First-principles data

With SG4, we obtain for Pb substituting for Bi in Pd6CuBi (P4/mmm) (1 in 4) (remark: doubtful: it includes the strain energy of another functional's geometry) a substitution energy E_sub of 0.17 eV. Calculations on PtZnCo₇ (No. 44) with DFT-PBEsol yield an average distance from Co to its 12 nearest neighbors of 2.506 Å. With HSEsol, we obtain for As at the Nb position in A15 niobium stannide (No. 223) (1 of 24 replaced) a DOS within ~0.4 eV of E_F of 0.673 states/eV per atom. Calculations on inverse spinel nickel(II) aluminate (No. 74) with SCAN+rVV10 yield a calculated largest eigenvalue gap in the neighborhood of the Fermi level of 2.719 eV and a calculated E_LUMO − E_HOMO of 2.719 eV. Measurements on NiAl2O4 (spinel, Fd-3m) find an optical gap of 3.34 eV (ceramic, 298 K, direct-transition plot, UV-Vis absorption). Calculations on the Sn₅BiSe₆ (0 1 0) surface (No. 12) (slab thickness = 18.6 Å) with vdW-DF-C09 (remark: doubtful: it includes the strain energy of another functional's geometry) yield a specific surface energy of 0.56 J/m^2. With DFT-PBEsol, we obtain for a neutral Ru vacancy defect in Ta₂RuAl₃ (No. 194) (pure-element reservoirs, 36-atom supercell) a defect formation enthalpy ΔH_f of 2.47 eV. With HSEsol, we obtain for Cr substituting for Ge in Ni2Ge (P63/mmc) (8.33% Cr) (remark: doubtful: the cells may be in different spin or electronic states, so their differences needn't come from the stated change) a DOS within ~0.4 eV of E_F of 0.374 states/eV per atom and a cell spin magnetic moment of 6.608 μ_B. With AM05, we obtain for TaNbAs₂Se₂ (No. 15) (remark: doubtful: it includes the strain energy of another functional's geometry) an E_f of -0.58 eV per atom. Calculations on P at the O position (next to 2 Bi) in Bi₆MoO₁₂ (No. 148) (1 of 24 replaced) with DFT (LDA) (remark: doubtful: the cells may differ in a second way, such as a distortion that only some of them made, so their differences needn't come from the stated change) yield a calculated largest eigenvalue gap in the neighborhood of the Fermi level of 1.286 eV and a calculated E_LUMO − E_HOMO of 0.397 eV. With GW (G₀W₀@r2SCAN), we obtain for the Be₂SnSiP₄ (1 0 0) surface (No. 82) (slab thickness = 5.2 Å) a calculated VBM–CBM gap of 1.11 eV. With HISS, we obtain for LiTlCl4 (C2/m) (remark: doubtful) a harmonic average of the effective mass of holes over crystal directions of 1.462 m_0. Calculations on Au at the Cu position (3-fold site) in Ba₃Cu₄Sb₄ (No. 2) (1 of 12 replaced) with vdW-DF2 yield a DOS within ~0.4 eV of E_F of 0.262 states/eV per atom. With DFT-HSE06, we obtain for the Co₅Pt₂ (0 0 1) surface (No. 12) (slab thickness = 17.1 Å) a magnetic moment of 1.57 μB per atom. Calculations on V₆ZnHgN (No. 139) with DFT-PBEsol yield a V/N of 12.7 Å^3/atom. Calculations on Zn at the Au position (site 1 of 3) in La₂Au₄Al₃Si (No. 115) (1 of 16 replaced) with DFT-r2SCAN yield a substitution energy E_sub of 0.62 eV. Calculations on PbSnSTe (Cm) with DFT-HSE06 yield an a of 15.10 Å, a cell length b of 4.331 Å, a c of 7.417 Å, a density of 6.701 g cm⁻³, a mean nearest-neighbour (NN) spacing of 2.828 Å and a β angle of the conventional unit cell of 97.09 degrees. With r2SCAN+D3(BJ), we obtain for a neutral Cu vacancy defect in a sheet of Cu₂MoCl₆ (36-atom simulation cell) (remark: doubtful) a vacuum work function of 6.17 eV. Calculations on Sn substituting for Sb (8-fold site) in CaZn2Sb2 (Amm2) (1 in 12) with r2SCAN+SOC (remark: doubtful: it includes the strain energy of another functional's geometry) yield a substitution energy E_sub of 0.82 eV. With SevenNet-l3i5 (machine-learned potential), we obtain for Sr₄RhPt (No. 15) a compression modulus of 27 GPa. Calculations on the MgCd₃Se₃Te (112̄0) surface (No. 156) (slab thickness = 8.7 Å) with DFT-HSE06 yield a calculated lowest direct bandgap of 2.416 eV. Calculations on Au at the Ag position (next to 11 Ag and 1 Al) in Ag₆Al (No. 12) (1 of 24 replaced) with DFT-r2SCAN yield an a of 9.109 Å, a cell length b of 4.114 Å, a c of 6.397 Å, a mean dopant–neighbour distance over the 12 closest atoms of 2.900 Å and an atomic volume change ΔΩ/Ω_0 of 0.034 %. Calculations on Sr2Pt2Pd2P3 (I-4m2) with DFT-PBEsol yield a calculated VBM–CBM gap of 0.00 eV. Calculations on the Ti₃IrO (1 1 0) surface (No. 63) (slab thickness = 11.4 Å) with r2SCAN+rVV10 yield a DOS within ~0.4 eV of E_F of 0.773 states/eV per atom. Calculations on Sc2Al3Ge2 (C2/m) with DFT-HSE06 yield a DOS within ~0.2 eV of E_F of 0.269 states/eV per atom.